Relaxed structures from a DFT study of these cases:
- MoO2Cl2 adsorbed on a full inhibitor layer of octylphosphonic acid (bound by OctPO3H2 → PC8H18O3* + ½ H2; 5.0 per nm²) on bare TiN(100)
- the reaction [C8H17O3P]H* + MoO2Cl2 → [C8H17O3P]MoOCl2(OH)* at a full inhibitor layer of octylphosphonic acid (bound by OctPO3H2 → PC8H18O3* + ½ H2; 5.0 per nm²) on bare TiN(100)
- the reaction MoO2Cl2 → MoO2Cl* + Cl* at a full inhibitor layer of octylphosphonic acid (bound by OctPO3H2 → PC8H18O3* + ½ H2; 5.0 per nm²) on bare TiN(100)
- MoO2Cl2 adsorbed on a full inhibitor layer of octylphosphonic acid (bound by OctPO3H2 → PC8H18O3* + ½ H2; 5.0 per nm²), less one molecule per cell, on bare TiN(100)
- the reaction [C8H17O3P]H* + MoO2Cl2 → [C8H17O3P]MoOCl2(OH)* at a full inhibitor layer of octylphosphonic acid (bound by OctPO3H2 → PC8H18O3* + ½ H2; 5.0 per nm²), less one molecule per cell, on bare TiN(100)
- the reaction MoO2Cl2 → MoO2Cl* + Cl* at a full inhibitor layer of octylphosphonic acid (bound by OctPO3H2 → PC8H18O3* + ½ H2; 5.0 per nm²), less one molecule per cell, on bare TiN(100)

They can include metastable forms and reference structures, such as a clean host or a free molecule. Learned potentials proposed many of the starting structures, and made any amorphous part.

A slab (C72Cl2H162MoN80O29P9Ti80, net moment 1 μB), relaxed in r2SCAN+rVV10 with the first 80 atoms held:
435
Lattice="13.3585 0 0 0 13.3585 0 0 0 37.5" pbc="T T F"
N 0 0 6
N 6.679 0 6
Ti 4.676 0.668 6
Ti 11.355 0.668 6
N 2.672 1.336 6
N 9.351 1.336 6
Ti 0.668 2.004 6
Ti 7.347 2.004 6
N 5.343 2.672 6
N 12.023 2.672 6
Ti 3.34 3.34 6
Ti 10.019 3.34 6
N 1.336 4.008 6
N 8.015 4.008 6
Ti 6.011 4.676 6
Ti 12.691 4.676 6
N 4.008 5.343 6
N 10.687 5.343 6
Ti 2.004 6.011 6
Ti 8.683 6.011 6
N 0 6.679 6
N 6.679 6.679 6
Ti 4.676 7.347 6
Ti 11.355 7.347 6
N 2.672 8.015 6
N 9.351 8.015 6
Ti 0.668 8.683 6
Ti 7.347 8.683 6
N 5.343 9.351 6
N 12.023 9.351 6
Ti 3.34 10.019 6
Ti 10.019 10.019 6
N 1.336 10.687 6
N 8.015 10.687 6
Ti 6.011 11.355 6
Ti 12.691 11.355 6
N 4.008 12.023 6
N 10.687 12.023 6
Ti 2.004 12.691 6
Ti 8.683 12.691 6
Ti 0 0 8.112
Ti 6.679 0 8.112
N 4.676 0.668 8.112
N 11.355 0.668 8.112
Ti 2.672 1.336 8.112
Ti 9.351 1.336 8.112
N 0.668 2.004 8.112
N 7.347 2.004 8.112
Ti 5.343 2.672 8.112
Ti 12.023 2.672 8.112
N 3.34 3.34 8.112
N 10.019 3.34 8.112
Ti 1.336 4.008 8.112
Ti 8.015 4.008 8.112
N 6.011 4.676 8.112
N 12.691 4.676 8.112
Ti 4.008 5.343 8.112
Ti 10.687 5.343 8.112
N 2.004 6.011 8.112
N 8.683 6.011 8.112
Ti 0 6.679 8.112
Ti 6.679 6.679 8.112
N 4.676 7.347 8.112
N 11.355 7.347 8.112
Ti 2.672 8.015 8.112
Ti 9.351 8.015 8.112
N 0.668 8.683 8.112
N 7.347 8.683 8.112
Ti 5.343 9.351 8.112
Ti 12.023 9.351 8.112
N 3.34 10.019 8.112
N 10.019 10.019 8.112
Ti 1.336 10.687 8.112
Ti 8.015 10.687 8.112
N 6.011 11.355 8.112
N 12.691 11.355 8.112
Ti 4.008 12.023 8.112
Ti 10.687 12.023 8.112
N 2.004 12.691 8.112
N 8.683 12.691 8.112
Ti 4.677 0.674 10.228
Ti 11.355 0.668 10.219
Ti 0.666 2.006 10.226
Ti 7.352 2.001 10.217
Ti 3.34 3.337 10.217
Ti 10.019 3.344 10.226
Ti 6.006 4.661 10.221
Ti 12.687 4.676 10.226
N 4.006 5.346 10.249
Ti 2 6.013 10.224
Ti 8.704 6.009 10.227
N 6.68 6.68 10.243
Ti 11.353 7.347 10.229
Ti 4.659 7.361 10.22
Ti 0.676 8.678 10.22
Ti 7.347 8.702 10.229
N 12.024 9.351 10.245
Ti 3.344 10.021 10.229
Ti 10.014 10.014 10.223
Ti 6.009 11.341 10.227
Ti 12.686 11.361 10.223
Ti 2.007 12.685 10.22
Ti 8.677 12.686 10.231
N 0.002 0.001 10.254
N 2.67 1.334 10.254
N 9.353 1.334 10.258
N 5.344 2.669 10.254
N 12.022 2.672 10.258
N 1.335 4.008 10.255
N 8.016 4.009 10.25
N 10.692 5.343 10.263
N 13.356 6.679 10.263
N 2.669 8.017 10.256
N 9.347 8.014 10.257
N 5.343 9.349 10.272
N 1.334 10.686 10.257
N 8.014 10.689 10.263
N 4.01 12.024 10.26
N 10.683 12.022 10.255
N 6.677 13.355 10.259
Ti 6.682 6.681 12.226
N 4.668 0.69 12.3
N 11.366 0.652 12.277
N 0.66 2.019 12.299
N 7.352 1.981 12.269
N 3.35 3.327 12.274
N 10.016 3.355 12.296
N 6.007 4.702 12.296
N 12.708 4.661 12.289
Ti 4.001 5.35 12.343
N 1.992 6.029 12.297
N 4.687 7.33 12.291
N 11.358 7.357 12.284
N 0.67 8.669 12.281
Ti 12.03 9.353 12.336
N 3.326 10.038 12.299
N 10.029 10.015 12.267
N 6.02 11.332 12.285
N 12.678 11.369 12.3
N 2.014 12.673 12.28
N 8.674 12.707 12.306
Ti 6.683 0.012 12.365
Ti 2.673 1.339 12.357
Ti 9.351 1.328 12.386
Ti 5.337 2.679 12.383
Ti 12.024 2.671 12.367
Ti 1.33 4.004 12.377
Ti 8.026 4.013 12.36
Ti 10.694 5.346 12.404
N 8.678 6.013 12.351
Ti -0.001 6.684 12.381
Ti 2.663 8.013 12.393
Ti 9.336 8.013 12.368
N 7.338 8.674 12.354
Ti 5.347 9.338 12.448
Ti 1.323 10.688 12.361
Ti 8.007 10.672 12.404
Ti 4.004 12.015 12.384
Ti 10.682 12.025 12.361
Ti 13.355 13.352 12.376
O 0.222 0.055 14.347
O 9.59 1.376 14.349
O 7.864 3.789 14.343
O 1.559 4.067 14.346
O 4.232 12.122 14.345
O 2.48 1.23 14.421
O 11.842 2.539 14.439
O 5.516 2.829 14.353
O 3.793 5.273 14.402
O 10.977 5.376 14.366
O 2.815 8.102 14.357
O 9.564 8.152 14.425
O 5.081 9.223 14.421
O 12.172 9.384 14.354
O 1.075 10.557 14.419
O 8.229 10.763 14.374
O 10.489 11.929 14.436
O 6.495 13.283 14.426
O 13.166 6.625 14.488
H 10.497 8.435 14.495
P 6.574 3.594 15.146
H 5.122 5.175 15.107
P 1.242 0.774 15.217
P 10.612 2.066 15.241
P 2.573 4.796 15.214
P 3.84 8.835 15.227
P 13.203 10.103 15.225
H 2.415 10.43 15.243
P 9.241 11.5 15.234
P 5.245 12.848 15.218
H 3.812 1.073 15.255
H 13.17 2.358 15.286
P 11.973 6.066 15.296
H 1.139 6.386 15.298
H 11.797 11.713 15.279
H 7.819 13.098 15.282
H 9.27 3.73 15.363
O 6.009 4.998 15.557
O 3.146 10.102 15.841
O 4.543 0.737 15.853
O 0.541 2.005 15.881
O 8.677 5.645 15.876
O 1.862 6.01 15.889
O 12.509 11.341 15.884
O 8.534 12.735 15.885
O 9.912 3.268 15.956
O 11.229 7.188 16.083
H 3.823 3.075 16.227
Mo 9.208 7.172 16.165
Cl 7.228 8.322 16.234
H 11.821 0.322 16.288
H 13.26 4.294 16.261
H 1.078 8.407 16.311
H 6.41 11.122 16.337
H 2.457 12.411 16.287
H 7.647 1.93 16.387
H 10.455 9.801 16.354
H 4.956 7.139 16.459
C 11.084 1.048 16.639
C 3.093 3.797 16.601
C 12.502 4.985 16.63
C 0.306 9.107 16.638
C 1.707 13.13 16.623
C 6.939 2.72 16.659
C 4.194 7.882 16.698
C 9.703 10.531 16.669
C 5.687 11.882 16.65
H 10.172 0.495 16.872
H 6.01 2.217 16.94
H 2.2 3.232 16.878
H 11.606 4.401 16.852
H 3.265 7.341 16.89
H 12.772 8.515 16.857
H 8.787 9.987 16.914
H 4.767 11.35 16.907
H 0.802 12.563 16.857
H 8.337 4.143 17.516
H 3.078 1.106 17.638
H 4.533 5.11 17.558
H 7.056 13.28 17.594
H 12.485 2.336 17.676
H 0.46 6.347 17.688
H 5.437 9.331 17.735
H 1.651 10.438 17.692
H 11.11 11.793 17.726
C 7.475 3.553 17.822
C 3.632 4.551 17.821
C 2.186 0.522 17.868
C 11.581 1.77 17.897
C 12.961 5.708 17.902
C 4.587 8.682 17.944
C 0.744 9.865 17.894
C 10.181 11.261 17.924
C 6.176 12.69 17.855
H 6.713 4.27 18.142
H 5.397 0.042 18.153
H 1.413 1.229 18.189
H 10.825 2.488 18.23
H 2.889 5.284 18.151
H 3.755 9.333 18.235
H 13.325 10.581 18.18
H 9.434 12.005 18.221
H 12.154 6.355 18.254
Cl 9.359 7.099 18.5
H 8.583 1.898 18.623
H 4.657 2.834 18.628
H 0.715 4.006 18.635
H 12.56 0.005 18.657
H 1.737 8.154 18.746
H 11.063 9.462 18.696
H 7.227 11.018 18.715
H 3.211 12.158 18.656
H 5.731 7.061 18.76
C 11.875 0.783 19.024
C 7.882 2.664 18.986
C 3.942 3.596 18.969
C 13.334 4.729 19.009
C 10.389 10.255 19.047
C 6.513 11.79 19.035
C 2.499 12.919 19.007
C 4.95 7.755 19.096
C 1 8.909 19.054
H 3.031 3.05 19.24
H 10.952 0.261 19.303
H 12.45 4.144 19.285
H 0.081 8.355 19.28
H 9.441 9.748 19.257
H 5.612 11.25 19.349
H 1.589 12.373 19.283
H 7.009 2.113 19.36
H 4.078 7.141 19.359
H 9.433 3.942 19.749
H 5.406 4.851 19.929
H 8.018 13.054 19.917
H 4.002 0.765 19.965
H 0.064 1.923 19.994
H 1.426 5.992 19.977
C 8.531 3.439 20.122
H 6.367 9.034 20.076
H 2.424 10.154 20.074
H 11.913 11.314 20.134
C 3.072 0.252 20.236
C 4.502 4.293 20.201
C 0.53 5.419 20.249
C 7.089 12.552 20.22
C 12.48 1.431 20.263
C 5.446 8.496 20.33
C 1.5 9.612 20.308
C 10.945 10.839 20.332
H 7.86 4.244 20.447
H 6.397 13.355 20.508
H 2.38 1.039 20.566
H 11.816 2.23 20.618
H 3.781 5.043 20.551
H 13.159 6.156 20.607
H 4.712 9.261 20.623
H 0.772 10.376 20.613
H 10.285 11.638 20.695
H 9.517 1.724 20.967
H 5.509 2.557 20.979
H 1.574 3.697 21.009
H 11.753 8.977 21.044
H 0.011 12.987 21.036
H 8.017 10.837 21.126
H 4.004 11.853 21.054
H 6.427 6.8 21.207
H 2.471 7.893 21.154
C 8.882 2.554 21.308
C 4.821 3.333 21.339
C 12.728 0.444 21.397
C 0.869 4.454 21.377
C 11.111 9.786 21.42
C 7.358 11.664 21.425
C 3.335 12.657 21.393
C 5.713 7.576 21.512
C 1.755 8.664 21.471
H 3.906 2.805 21.633
H 10.138 9.321 21.627
H 7.966 2.087 21.693
H 13.323 3.905 21.666
H 0.829 8.13 21.716
H 6.419 11.195 21.745
H 2.397 12.166 21.677
H 11.779 13.332 21.682
H 4.787 7.047 21.777
H 10.524 3.723 22.067
H 4.901 0.432 22.34
H 6.369 4.5 22.273
H 2.363 5.683 22.323
H 8.941 12.839 22.296
H 0.971 1.517 22.359
C 9.585 3.29 22.439
H 7.201 8.785 22.484
H 3.23 9.866 22.472
H 12.674 10.798 22.493
C 0.007 1.069 22.63
C 5.43 4.01 22.56
C 1.46 5.129 22.608
C 7.982 12.4 22.603
C 3.946 13.328 22.616
C 6.252 8.298 22.739
C 2.291 9.355 22.717
C 11.699 10.343 22.707
H 8.97 4.143 22.758
H 3.296 0.793 22.942
H 4.766 4.814 22.901
H 7.344 13.25 22.883
H 12.74 1.899 22.982
H 0.755 5.881 22.984
H 5.564 9.107 23.02
H 1.593 10.144 23.028
H 11.064 11.161 23.072
H 10.457 1.529 23.304
H 2.489 3.391 23.338
H 6.313 2.219 23.35
H 12.506 8.494 23.443
H 4.783 11.53 23.435
H 0.838 12.608 23.412
H 3.202 7.602 23.549
H 8.8 10.642 23.522
C 9.875 2.397 23.638
H 7.114 6.549 23.636
C 5.693 3.049 23.711
C 1.798 4.151 23.725
C 0.212 0.077 23.768
C 11.862 9.304 23.808
C 8.197 11.509 23.818
C 4.164 12.369 23.779
C 6.462 7.378 23.934
C 2.527 8.4 23.879
H 8.931 1.993 24.021
H 4.745 2.598 24.026
H 0.892 3.609 24.016
H 10.888 8.845 24.019
H 12.605 12.988 24.033
H 1.583 7.906 24.137
H 7.232 11.104 24.143
H 3.203 11.932 24.07
H 5.504 6.921 24.209
H 11.572 3.516 24.395
H 7.337 4.13 24.623
H 5.793 0.083 24.73
H 3.328 5.35 24.692
H 9.848 12.621 24.682
H 1.812 1.15 24.767
C 10.618 3.118 24.753
C 6.37 3.706 24.906
H 8.033 8.518 24.901
H 4.063 9.551 24.889
H 0.058 10.353 24.894
C 0.843 0.702 25.004
C 2.409 4.817 24.95
C 8.87 12.23 24.977
C 4.819 13.018 24.99
H 10.034 3.961 25.131
C 7.057 8.088 25.142
C 3.106 9.074 25.115
C 12.444 9.891 25.086
H 5.759 4.518 25.306
H 8.269 13.079 25.313
H 4.202 0.471 25.384
H 0.208 1.493 25.411
H 1.72 5.546 25.385
H 6.412 8.906 25.475
H 2.435 9.849 25.494
H 11.789 10.667 25.492
H 10.828 2.454 25.594
H 6.544 2.989 25.711
H 2.654 4.086 25.724
H 9.018 11.568 25.832
H 4.973 12.296 25.795
H 1.001 13.321 25.792
H 3.274 8.355 25.92
H 12.583 9.132 25.857
H 7.191 7.406 25.983

A slab (C64Cl2H144MoN80O26P8Ti80), relaxed in r2SCAN+rVV10 with the first 80 atoms held:
405
Lattice="13.3585 0 0 0 13.3585 0 0 0 32.5" pbc="T T F"
N 0 0 6
N 6.679 0 6
Ti 4.676 0.668 6
Ti 11.355 0.668 6
N 2.672 1.336 6
N 9.351 1.336 6
Ti 0.668 2.004 6
Ti 7.347 2.004 6
N 5.343 2.672 6
N 12.023 2.672 6
Ti 3.34 3.34 6
Ti 10.019 3.34 6
N 1.336 4.008 6
N 8.015 4.008 6
Ti 6.011 4.676 6
Ti 12.691 4.676 6
N 4.008 5.343 6
N 10.687 5.343 6
Ti 2.004 6.011 6
Ti 8.683 6.011 6
N 0 6.679 6
N 6.679 6.679 6
Ti 4.676 7.347 6
Ti 11.355 7.347 6
N 2.672 8.015 6
N 9.351 8.015 6
Ti 0.668 8.683 6
Ti 7.347 8.683 6
N 5.343 9.351 6
N 12.023 9.351 6
Ti 3.34 10.019 6
Ti 10.019 10.019 6
N 1.336 10.687 6
N 8.015 10.687 6
Ti 6.011 11.355 6
Ti 12.691 11.355 6
N 4.008 12.023 6
N 10.687 12.023 6
Ti 2.004 12.691 6
Ti 8.683 12.691 6
Ti 0 0 8.112
Ti 6.679 0 8.112
N 4.676 0.668 8.112
N 11.355 0.668 8.112
Ti 2.672 1.336 8.112
Ti 9.351 1.336 8.112
N 0.668 2.004 8.112
N 7.347 2.004 8.112
Ti 5.343 2.672 8.112
Ti 12.023 2.672 8.112
N 3.34 3.34 8.112
N 10.019 3.34 8.112
Ti 1.336 4.008 8.112
Ti 8.015 4.008 8.112
N 6.011 4.676 8.112
N 12.691 4.676 8.112
Ti 4.008 5.343 8.112
Ti 10.687 5.343 8.112
N 2.004 6.011 8.112
N 8.683 6.011 8.112
Ti 0 6.679 8.112
Ti 6.679 6.679 8.112
N 4.676 7.347 8.112
N 11.355 7.347 8.112
Ti 2.672 8.015 8.112
Ti 9.351 8.015 8.112
N 0.668 8.683 8.112
N 7.347 8.683 8.112
Ti 5.343 9.351 8.112
Ti 12.023 9.351 8.112
N 3.34 10.019 8.112
N 10.019 10.019 8.112
Ti 1.336 10.687 8.112
Ti 8.015 10.687 8.112
N 6.011 11.355 8.112
N 12.691 11.355 8.112
Ti 4.008 12.023 8.112
Ti 10.687 12.023 8.112
N 2.004 12.691 8.112
N 8.683 12.691 8.112
N 13.357 0.001 10.238
Ti 4.7 0.675 10.233
Ti 11.329 0.667 10.224
N 2.672 1.336 10.239
Ti 0.653 2.031 10.221
Ti 7.363 2.008 10.227
Ti 10.035 3.339 10.227
Ti 3.344 3.355 10.222
N 8.02 4.006 10.244
Ti 5.999 4.661 10.223
Ti 12.686 4.669 10.231
Ti 1.988 6.006 10.243
Ti 8.699 5.989 10.213
N 6.679 6.68 10.239
Ti 4.651 7.346 10.222
Ti 11.381 7.352 10.236
N 9.352 8.016 10.237
Ti 0.683 8.688 10.23
Ti 7.332 8.71 10.218
Ti 3.35 10.016 10.227
Ti 10.023 10.036 10.222
Ti 6.007 11.349 10.227
Ti 12.676 11.339 10.228
N 4.013 12.025 10.248
Ti 2.016 12.667 10.214
Ti 8.668 12.685 10.241
N 6.681 0.001 10.263
N 9.348 1.334 10.267
N 5.349 2.671 10.254
N 12.02 2.667 10.265
N 1.335 4.01 10.263
N 4 5.347 10.255
N 10.695 5.347 10.255
N 0.002 6.679 10.265
N 2.668 8.013 10.268
N 5.34 9.347 10.261
N 12.027 9.349 10.254
N 1.337 10.685 10.251
N 8.014 10.69 10.26
N 10.679 12.027 10.261
Ti 2.678 1.336 12.22
Ti 6.678 6.672 12.22
Ti 9.351 8.016 12.216
Ti 0.001 13.356 12.217
N 11.363 0.642 12.29
N 4.664 0.693 12.31
N 0.673 1.984 12.342
N 7.356 1.997 12.297
Ti 5.369 2.705 12.349
N 3.349 3.318 12.295
N 10.024 3.357 12.301
N 6.006 4.7 12.291
N 12.696 4.656 12.303
N 1.988 6.022 12.33
N 8.683 6.032 12.324
N 4.687 7.321 12.287
N 11.343 7.372 12.321
N 0.678 8.674 12.3
N 7.353 8.665 12.336
N 3.339 10.034 12.303
N 10.024 9.999 12.296
N 6.014 11.338 12.295
N 12.68 11.381 12.304
Ti 3.993 12.024 12.345
N 1.999 12.709 12.324
N 8.665 12.703 12.329
Ti 6.668 0.008 12.372
Ti 9.346 1.336 12.418
Ti 12.035 2.66 12.417
Ti 1.316 3.977 12.399
Ti 8.049 4.028 12.351
Ti 3.967 5.336 12.355
Ti 10.684 5.354 12.363
Ti 13.357 6.685 12.374
Ti 2.675 8.02 12.422
Ti 5.363 9.341 12.408
Ti 12.037 9.374 12.351
Ti 1.355 10.704 12.367
Ti 7.995 10.664 12.394
Ti 10.651 12.016 12.366
O 7.948 4.015 14.329
O 9.563 1.426 14.388
O 11.894 2.464 14.404
O 1.51 3.962 14.402
O 10.829 5.442 14.416
O 2.923 8.09 14.4
O 5.236 9.164 14.384
O 12.274 9.549 14.428
O 1.218 10.669 14.35
O 8.165 10.661 14.387
O 4.111 12.118 14.386
O 5.634 2.933 14.452
O 3.725 5.195 14.453
O 13.114 6.609 14.462
O 10.398 11.867 14.482
O 6.392 13.308 14.454
H 5.072 5.303 15.018
H 4.854 1.823 15.088
P 6.667 3.861 15.121
H 11.739 11.864 15.13
P 10.653 2.1 15.22
P 11.812 6.295 15.22
H 11.567 8.434 15.151
P 4.005 8.797 15.215
P 13.324 10.415 15.161
P 5.056 13.033 15.164
H 10.11 4.17 15.297
P 2.498 4.732 15.262
O 6.049 5.293 15.311
H 1.095 6.356 15.326
H 3.445 10.869 15.263
P 9.151 11.412 15.267
H 7.747 13.037 15.343
O 4.311 1.033 15.419
O 12.678 11.798 15.521
O 11.113 7.646 15.605
O 10.089 3.393 15.909
O 1.797 5.967 15.922
O 3.423 10.093 15.878
O 8.444 12.641 15.937
H 11.518 0.18 16.276
H 5.108 7.021 16.317
H 10.092 9.503 16.297
H 3.575 2.918 16.362
H 1.021 8.762 16.404
H 12.77 4.579 16.476
C 11.061 1.1 16.636
H 7.763 2.431 16.613
H 6.012 11.446 16.588
C 2.964 3.758 16.693
C 4.504 7.864 16.654
C 0.373 9.598 16.691
C 9.56 10.379 16.671
C 7.079 3.274 16.753
C 12.156 5.443 16.756
C 5.371 12.316 16.765
H 2.022 3.323 17.049
H 8.489 4.895 17.015
H 8.583 10.01 17.01
H 10.105 0.821 17.093
H 11.202 5.029 17.095
H 3.602 7.459 17.121
H 6.133 9.202 17.094
H 12.805 9.164 17.082
H 6.782 0.529 17.226
H 12.93 2.034 17.19
H 6.174 2.894 17.235
H 4.427 11.933 17.16
H 1.89 10.998 17.344
H 4.568 5 17.44
H 0.32 6.783 17.546
H 11.278 11.4 17.508
C 7.734 4.366 17.604
C 5.297 8.737 17.63
C 11.975 1.773 17.659
C 6.02 13.297 17.738
C 3.644 4.545 17.814
C 1.047 10.45 17.768
C 10.308 11.02 17.842
H 6.978 5.109 17.874
C 12.8 6.237 17.893
H 11.522 2.71 17.999
H 4.658 9.556 17.973
H 5.263 0.646 18.095
H 2.995 5.374 18.116
H 0.339 11.192 18.146
H 9.748 11.886 18.211
H 12.086 6.98 18.267
H 6.584 7.255 18.532
H 2.168 8.765 18.467
H 7.364 11.836 18.544
H 12.727 13.311 18.53
H 9.113 3.036 18.57
H 0.497 4.51 18.615
H 11.025 9.129 18.589
H 4.608 2.854 18.764
C 5.834 7.993 18.844
C 12.203 0.859 18.857
C 8.376 3.796 18.859
C 1.528 9.548 18.897
C 6.677 12.604 18.92
C 3.972 3.704 19.044
C 13.21 5.3 19.024
C 10.523 10.024 18.98
H 9.831 5.363 19.144
H 11.225 0.524 19.23
H 8.2 0.734 19.178
H 5.024 7.427 19.321
H 0.664 9.021 19.325
H 12.319 4.785 19.409
H 7.213 9.563 19.354
H 9.55 9.679 19.354
H 3.054 3.268 19.456
H 7.615 3.276 19.454
H 5.921 12.082 19.519
H 3.183 10.736 19.61
H 0.609 1.797 19.69
C 9.047 4.854 19.722
H 5.571 4.998 19.652
C 7.441 0.227 19.791
H 1.499 6.45 19.804
H 12.298 10.967 19.751
C 6.44 8.962 19.852
C 12.956 1.51 20.008
H 8.313 5.627 19.981
C 2.289 10.242 20.015
H 6.754 1.012 20.135
C 4.677 4.546 20.1
C 11.336 10.6 20.131
C 0.574 5.986 20.174
H 5.665 9.676 20.16
H 12.449 2.445 20.282
H 4.026 5.386 20.376
H 1.676 11.042 20.449
H 10.825 11.483 20.536
H 13.317 6.811 20.558
H 10.384 3.508 20.741
H 3.317 8.466 20.66
H 8.822 12.183 20.656
H 7.841 7.627 20.796
H 1.477 4.181 20.928
H 12.126 8.735 20.86
C 9.639 4.274 20.998
C 8.107 12.943 20.995
H 0.311 13.102 21.023
H 5.716 2.942 21.099
C 7.033 8.309 21.09
C 2.689 9.252 21.103
C 13.023 0.606 21.231
Cl 3.771 0.163 21.329
H 9.553 1.155 21.31
C 0.895 5.029 21.314
C 11.597 9.611 21.26
H 12.022 0.193 21.413
C 5.089 3.805 21.364
H 11.094 5.821 21.394
H 8.849 3.747 21.549
H 1.786 8.742 21.464
H 6.271 7.686 21.576
H 8.358 9.925 21.611
H 7.352 12.407 21.582
H 13.317 4.597 21.689
H 10.643 9.234 21.651
H 6.716 5.143 21.797
C 8.805 0.597 21.89
H 4.204 3.396 21.865
C 10.271 5.311 21.915
H 4.33 10.367 21.954
H 13.349 10.626 21.996
H 2.618 6.045 22.117
H 9.531 6.089 22.14
C 7.574 9.323 22.09
H 8.066 1.339 22.22
C 5.852 4.712 22.322
C 3.413 9.864 22.293
H 1.156 1.677 22.375
H 6.779 10.031 22.358
C 12.41 10.22 22.395
C 0.13 1.304 22.499
C 1.648 5.669 22.47
H 5.213 5.564 22.592
H 12.87 2.197 22.661
H 2.787 10.647 22.736
H 1.099 6.552 22.821
H 11.868 11.081 22.807
H 10.318 12.724 22.795
H 4.38 8.045 22.907
H 11.518 3.931 22.988
H 8.901 7.959 23.085
H 13.29 8.399 23.103
C 9.466 13.338 23.114
C 10.782 4.71 23.218
H 6.989 3.188 23.324
H 2.384 3.817 23.274
C 8.129 8.689 23.358
C 3.761 8.831 23.358
C 12.724 9.242 23.517
Mo 3.998 0.317 23.602
C 6.332 4.026 23.593
C 1.865 4.712 23.633
H 8.764 12.648 23.591
H 0.731 12.924 23.616
C 0.041 0.408 23.727
H 10.634 1.72 23.672
H 9.954 4.199 23.722
H 12.247 6.24 23.675
H 2.839 8.334 23.684
H 12.397 13.327 23.767
H 7.334 8.119 23.853
H 11.788 8.819 23.898
H 9.536 10.261 23.855
H 0.89 4.365 23.998
H 7.916 5.452 24.011
C 9.919 1.026 24.121
O 3.648 1.894 24.1
H 5.476 3.586 24.114
Cl 6.15 13.176 24.121
C 11.4 5.739 24.151
C 8.715 9.709 24.323
H 5.401 9.923 24.269
H 1.089 10.309 24.301
H 3.635 5.672 24.437
H 10.672 6.509 24.42
O 2.983 12.576 24.383
H 9.065 1.612 24.472
C 7.069 4.983 24.52
C 4.474 9.424 24.565
H 7.961 10.439 24.629
C 0.149 9.879 24.656
C 2.654 5.327 24.779
H 6.405 5.785 24.855
H 10.396 0.575 24.994
C 0.322 1.146 25.027
H 1.31 1.611 25.014
H 11.759 5.282 25.075
H 3.848 10.169 25.06
H 12.936 10.689 25.117
H 12.945 1.94 25.186
H 2.132 6.191 25.2
H 9.105 9.234 25.226
H 4.729 8.655 25.297
H 7.45 4.475 25.407
H 0.387 9.153 25.435
H 2.817 4.606 25.581
H 0.282 0.473 25.885
